r²SCAN+rVV10 gives monoclinic Cs3RuCl6 (#12) an avg. Bader charge (Cs) of 0.87 e, an avg. Bader charge (Ru) of 1.24 e and an avg. Bader charge (Cl) of -0.64 e.
r²SCAN predicts that filled skutterudite CeFe4P12 (Im-3) has an avg. Bader charge (Ce) of 1.64 e, an avg. Bader charge (Fe) of 0.27 e and an avg. Bader charge (P) of -0.23 e.
r²SCAN+rVV10 predicts that rhombohedral RbLaSeS (#160) has an avg. Bader charge (Rb) of 0.79 e, an avg. Bader charge (La) of 1.89 e, an avg. Bader charge (Se) of -1.32 e and an avg. Bader charge (S) of -1.37 e.
r²SCAN predicts that Ti3CoIr2GaAl2 (Amm2) has an avg. Bader charge (Ti) of 1.45 e, an avg. Bader charge (Co) of -2.38 e, an avg. Bader charge (Ir) of -2.57 e, an avg. Bader charge (Ga) of -0.09 e and an avg. Bader charge (Al) of 1.63 e.
r²SCAN+U predicts that rhombohedral Ba2LuWO6 (#166) has an avg. Bader charge (Ba) of 1.58 e, an avg. Bader charge (Lu) of 2.17 e, an avg. Bader charge (W) of 2.86 e and an avg. Bader charge (O) of -1.37 e.
r²SCAN predicts that rhombohedral Ti4SnSe8 (#166) has an avg. Bader charge (Ti) of 1.67 e, an avg. Bader charge (Sn) of 1.15 e and an avg. Bader charge (Se) of -0.98 e.
r²SCAN predicts that orthorhombic YMo2SiC (#63) has an avg. Bader charge (Y) of 1.82 e, an avg. Bader charge (Mo) of 0.38 e, an avg. Bader charge (Si) of -0.92 e and an avg. Bader charge (C) of -1.65 e.
r²SCAN gives hexagonal Mn3Sn (#194) an avg. Bader charge (Mn) of 0.23 e and an avg. Bader charge (Sn) of -0.70 e.